crystal, space group, functional, result
Zn2HfTiN4 (010) surface, "Pm, No. 6", r2SCAN+rVV10, semilocal IP 4.36 eV; electron affinity (semilocal DFT) 2.59 eV
CsNdTe4, "P4/nbm, No. 125", r2SCAN+rVV10, ρ 5.71 g/cc; energy relative to the most stable decomposition products 1 meV atom⁻¹
IrSi2 (11-1) surface, "C2/m, No. 12", "learned potential, on a structure that it relaxed and DFT didn't", "E_ads(C) from an ML potential on its own relaxed geometry without DFT relaxation 3.69 eV; CH3 adsorption energy from a machine learning potential (structure relaxed with that potential, not DFT) -0.02 eV; MLIP adsorption energy of C relative to that of CH3 (MLIP-relaxed structure, no DFT relaxation) 3.71 eV"
Si_(1−x)Ge_x (x = 5%) doped with 10^18.5 cm⁻³ Ga and grown at 700 °C, -, VASP (PBEsol with hybrid band edges), log10 hole carrier concentration (cm-3) 18.35; common logarithm of the solubility per cubic centimeter 19.01; solute supersaturation Δμ -0.195 eV